DFT results

[DFT-PBEsol] ordered Sc0.5In0.5N (R-3m), -1.5% [0001] uniaxial strain: energy relative to the unstrained structure = 2.667 meV atom⁻¹, axial stress under uniaxial loading (tensile positive) = -4.722 GPa
[DFT (LDA)] TaSn2S3Se3 (P3m1), at p = 0.5 GPa: D(E) averaged from about 0.2 eV below to about 0.2 eV above EF = 0.255 states/eV per atom